Simulation summary

According to G₀W₀@HSE06 (with r²SCAN's spin-orbit coupling added), PbAs2O6 (P-31m) (start: HSE06) has a least direct gap by G0W0 from HSE06 with spin-orbit coupling of 5.32 eV and an excess of the least direct gap over the band gap by G0W0 from HSE06 with spin-orbit coupling of 0.43 eV.